Within r²SCAN+rVV10, wurtzite AlN co-doped with Ca (16.7% of cation sites) and Ti (16.7% of cation sites) ((0001) film, +3% biaxial strain, one Al32Ca8Ti8N48 SQS) is found to have a mass density ρ of 3.229 g/cm³, an effective polar phonon frequency perpendicular to c of 540 cm-1 and an effective polar phonon frequency along the c axis of 483 cm-1. HfO2 (polar orthorhombic, No. 29) doped with La and Nb on 12.5% and 12.5% of the cation sites respectively (zero pressure, one Hf24La4Nb4O64 SQS) was studied in r²SCAN+rVV10, where its mass density ρ equals 9.393 g/cm³ and its effective polar phonon frequency ω_eff equals 266 cm-1. the P21/c monoclinic phase of Hf0.5Zr0.5O2 with Co dopants at 9.38% of cation sites and charge-neutralizing O vacancies at 4.69% of sites (zero pressure, one Zr15Hf14Co3O61 SQS) was studied in r²SCAN+rVV10, where its mass density ρ equals 7.574 g/cm³ and its effective polar phonon frequency ω_eff equals 345 cm-1. Within r²SCAN+rVV10, the P21/c monoclinic phase of Hf0.5Zr0.5O2 with Er dopants at 18.8% of cation sites and charge-neutralizing O vacancies at 4.69% of sites (zero pressure, one Hf13Zr13Er6O61 SQS) is found to have a mass density ρ of 8.011 g/cm³ and an effective polar phonon frequency ω_eff of 337 cm-1. Within r²SCAN+rVV10, In-doped wurtzite GaN with In on 4.17% of cation sites (zero pressure, one Ga46In2N48 SQS) is found to have a mass density ρ of 6.203 g/cm³, an effective polar phonon frequency perpendicular to c of 552 cm-1 and an effective polar phonon frequency along the c axis of 529 cm-1. solid Ga2(C4H7O3)2(Me)4 (C4H7O3 has SMILES COC(=O)C(C)[O-]) (molecular solid, space group: P21/c, formula units per primitive cell: 2) was studied in rev-vdW-DF2, where its ρ_calc equals 1.598 g/cm³, its unique-axis cell parameter equals 8.171 Å and its frequency of the lowest optical mode at the Γ point equals 25 cm-1. Randomly placed Si vacancies in CoSi2 (Fm-3m) (5.8 per 100 lattice sites, or 9% of the Si sites) was studied in PBEsol, where its ρ_calc equals 5.05 g/cm³ and its relative volume difference from the pristine crystal with the same number of sites (uncertain by 0.5 percentage points or more) equals -3.4 %. polar orthorhombic (Pca21) Hf0.5Zr0.5O2 with Gd on 6.25% of the cation sites and compensating vacancies on 1.56% of the O sites ((001) film at +2% biaxial strain, one quasi-random Hf15Zr15Gd2O63 cell) was studied in r²SCAN+rVV10, where its mass density ρ equals 7.981 g/cm³ and its effective polar phonon frequency ω_eff equals 280 cm-1. solid Ni(C4H11NO)(acac)2 (C4H11NO has SMILES CN(C)CCO) (molecular solid, space group: P-1, formula units per primitive cell: 2) was studied in rev-vdW-DF2, where its ρ_calc equals 1.398 g/cm³ and its frequency of the lowest optical mode at the Γ point equals 37 cm-1. Within r²SCAN+rVV10, Sc-doped tetragonal (P42/nmc) Hf0.5Zr0.5O2 with Sc on 6.25% of cation sites and compensating vacancies on 1.56% of O sites (+1% biaxial strain relative to the polar phase's (111) plane, lowest-energy orientation for this phase, one Hf15Zr15Sc2O63 SQS cell) (remark: the tetragonal cell is distorted, and is tetragonal only on average) is found to have a mass density ρ of 7.972 g/cm³ and an effective polar phonon frequency ω_eff of 219 cm-1. Within r²SCAN+rVV10, Y-doped wurtzite AlN with Y on 8.33% of cation sites ((0001) film, 0% biaxial strain, one Al44Y4N48 SQS) is found to have a mass density ρ of 3.516 g/cm³, an effective polar phonon frequency perpendicular to c of 637 cm-1 and an effective polar phonon frequency along the c axis of 567 cm-1. wurtzite GaN with Li on 2.08% of the cation sites and Hf on 4.17% of the cation sites (stress-free, one quasi-random Ga45Hf2LiN48 cell) was studied in r²SCAN+rVV10, where its mass density ρ equals 6.303 g/cm³, its effective polar phonon frequency perpendicular to c equals 548 cm-1 and its effective polar phonon frequency along the c axis equals 517 cm-1. polar Pca2₁ HfO2 containing La on 6.25% of cation sites together with compensating O-site vacancies on 1.56% of O sites ((001) film, -3% biaxial strain, one Hf30La2O63 SQS) was studied in r²SCAN+rVV10, where its mass density ρ equals 10.607 g/cm³ and its effective polar phonon frequency ω_eff equals 317 cm-1. Within r²SCAN+rVV10, wurtzite AlN co-doped with Mg (25% of cation sites) and Ti (25% of cation sites) (zero pressure, one Al24Mg12Ti12N48 SQS) is found to have a mass density ρ of 3.341 g/cm³, an effective polar phonon frequency perpendicular to c of 616 cm-1 and an effective polar phonon frequency along the c axis of 530 cm-1. Ba-doped tetragonal (P42/nmc) Hf0.5Zr0.5O2 with Ba on 6.25% of cation sites and compensating vacancies on 3.12% of O sites (-2% biaxial strain relative to the polar phase's (111) plane, lowest-energy orientation for this phase, one Hf15Zr15Ba2O62 SQS cell) was studied in r²SCAN+rVV10 (remark: the tetragonal cell is distorted, and is tetragonal only on average), where its mass density ρ equals 8.119 g/cm³ and its effective polar phonon frequency ω_eff equals 281 cm-1. C randomly substituted for Si in NiSi (nickel monosilicide) (Pnma, orthorhombic) (concentration 24% on the silicon sublattice, 12.0 per 100 sites overall) was studied in PBEsol (remark: many defects may have changed form on relaxing; not fully relaxed), where its ρ_calc equals 6.23 g/cm³ and its relative volume difference from the pristine crystal with the same number of sites (uncertain by 0.5 percentage points or more) equals -6.6 %. Within r²SCAN+rVV10, tetragonal (P42/nmc) ZrO2 with Gd on 6.25% of the cation sites and compensating vacancies on 1.56% of the O sites (clamped to the polar phase's (111) plane at -2% biaxial strain, in its own lowest orientation, one quasi-random Zr30Gd2O63 cell) is found to have a mass density ρ of 6.262 g/cm³ and an effective polar phonon frequency ω_eff of 244 cm-1. Within PBEsol, antisite mixing between the sublattices of NiAl (nickel monoaluminide) (Pm-3m, cubic) (long-range order parameter S = 0.91, with 1 fully ordered and 0 fully disordered) is found to have a ρ_calc of 6.02 g/cm³ and a relative volume difference from the pristine crystal with the same number of sites (uncertain by 0.5 percentage points or more) of 1.2 %. cerium-doped HfO2 in the polar Pca2_1 phase, Ce on 6.25% of cation sites ((111) film, +2% biaxial strain, one Hf30Ce2O64 SQS) was studied in r²SCAN+rVV10, where its mass density ρ equals 10.039 g/cm³ and its effective polar phonon frequency ω_eff equals 281 cm-1. Within rev-vdW-DF2, solid Ga(C6H15N)Br3 (SMILES of C6H15N: CCN(CC)CC) (molecular crystal, space group Pna21, 4 formula units per primitive cell, hypothetical packing copied from the Al analogue, an ordered model of a disordered crystal) is found to have a ρ_calc of 2.303 g/cm³, a shortest cell axis length of 7.433 Å, an intermediate lattice parameter of 11.993 Å and a length of the longest crystallographic axis of 13.287 Å. Within PBEsol, antisite mixing between the sublattices of CuAl2 (copper dialuminide) (I4/mcm, tetragonal) (long-range order parameter S = 0.89, with 1 fully ordered and 0 fully disordered) is found to have a ρ_calc of 4.48 g/cm³ and a relative volume difference from the pristine crystal with the same number of sites (uncertain by 0.5 percentage points or more) of 0.3 %. Within rev-vdW-DF2, solid Sn(S2CNEt2)2(Me)2 (molecular solid, space group: C2/c, formula units per primitive cell: 6) is found to have a ρ_calc of 1.574 g/cm³, a unique-axis cell parameter of 12.230 Å and a frequency of the lowest optical mode at the Γ point of 11 cm-1. Within rev-vdW-DF2, solid Cu2(C10H19N2)2 (C10H19N2 has SMILES CC(C)(C)N=C1CCC(C)(C)[N-]1) (molecular solid, space group: P21/c, formula units per primitive cell: 2) is found to have a ρ_calc of 1.420 g/cm³, a unique-axis cell parameter of 9.354 Å and a frequency of the lowest optical mode at the Γ point of 20 cm-1. Within PBEsol, Re randomly substituted for Al in intermetallic Al6Re (Cmcm, orthorhombic) (concentration 7% on the aluminum sublattice, 6.1 per 100 sites overall) (remark: the perfect host distorts too; many defects may have changed form on relaxing) is found to have a ρ_calc of 6.24 g/cm³ and a relative volume difference from the pristine crystal with the same number of sites (uncertain by 0.5 percentage points or more) of -1.4 %.